LDA predicts that MoTiSi$_{4}$ (F222) has a density of states within about 0.4 eV of the Fermi level of 0.378 states/eV per atom. r2SCAN gives Pb$_{2}$Rh$_{3}$S$_{2}$ (R$\bar{3}$m) a density of states within about 0.4 eV of the Fermi level of 0.493 states/eV per atom. r2SCAN gives a neutral Zr vacancy (site 1 of 2) in HfZr4N5 (C2/m) (30-atom cell) a density of states within about 0.4 eV of the Fermi level of 0.245 states/eV per atom. PBEsol gives a neutral Ge interstitial in SnGe3 (R3m) (28-atom cell) (remark: doubtful) a density of states within about 0.4 eV of the Fermi level of 0.259 states/eV per atom. PBE gives ScTi2Ru3 (P-3m1) a density of states within about 0.4 eV of the Fermi level of 0.375 states/eV per atom. PBE predicts that nickel at the cobalt position in full-Heusler Co$_{2}$MnGe (12.5% Ni doping) has a density of states within about 0.4 eV of the Fermi level of 0.448 states/eV per atom, a net spin moment of the cell of 20.49 μB and a largest spin moment on one atom of 3.156 μB. PBEsol predicts that manganese at the tungsten position in ReW (Cmmm) (12.5% Mn doping) has a density of states within about 0.4 eV of the Fermi level of 0.843 states/eV per atom, a spin polarisation near the Fermi level of 4.89 %, a net spin moment of the cell of 2.562 μB and a largest spin moment on one atom of 2.437 μB. LDA predicts that HfTiCN (P4mm) has a density of states within about 0.4 eV of the Fermi level of 0.272 states/eV per atom. PBE gives a neutral missing carbon atom (site 6 of 7) in Mo$_{2}$W$_{5}$C$_{7}$ (Cm) (42-atom supercell) a density of states within about 0.4 eV of the Fermi level of 0.212 states/eV per atom. LDA gives YBr (P-3m1) a density of states within about 0.4 eV of the Fermi level of 0.966 states/eV per atom. PBE gives antimony at the tantalum position in TaSiC$_{2}$ (P6$_{3}$mc) (25% Sb doping) a density of states within about 0.4 eV of the Fermi level of 0.252 states/eV per atom. PBEsol predicts that L10 PdPt (-0.5% biaxial strain in the (001) plane) (remark: doubtful) has a density of states within about 0.4 eV of the Fermi level of 1.525 states/eV per atom. r2SCAN gives WC-type TaC a density of states within about 0.4 eV of the Fermi level of 0.718 states/eV per atom and a highest zone-centre vibration of the computed cell of 533.0 cm⁻¹. PBE predicts that NbTaC$_{2}$ (P3m1) has a density of states within about 0.4 eV of the Fermi level of 0.742 states/eV per atom. SCAN gives Fe substituting for W in W (Im-3m) (1 in 32) a density of states within about 0.4 eV of the Fermi level of 0.428 states/eV per atom, a spin polarisation near the Fermi level of 3.45 %, a net spin moment of the cell of 2.637 μB and a largest spin moment on one atom of 2.661 μB. vdW-DF-cx predicts that neodymium at the lanthanum position in LaB$_{6}$ (Pm$\bar{3}$m) (on 1 of 4 sublattice sites) has a density of states within about 0.4 eV of the Fermi level of 0.130 states/eV per atom.